Calculated properties

r2SCAN+rVV10 gives the 121Sb nuclear gamma resonance (NGR) spectrum of tetragonal Sr8AuSb5 (I-4, #82) an average Mössbauer isomer shift (IS) referenced to InSb of 1.37 mm/s.